Formula & Symmetry & Functional & Wavelength (dip in reflectance) [nm] & Reflectance (dip in reflectance) [%] \\
\hline
TiAlSb & I4/mmm & r2SCAN & 520 & 42 \\